formula  space group  theory  logarithmic average phonon frequency ω_log [meV]  twice the first moment of the Eliashberg function α²F(ω) [meV²]
Pd4Cu2AgH3  I4mm, No. 107  PBEsol  33.0  771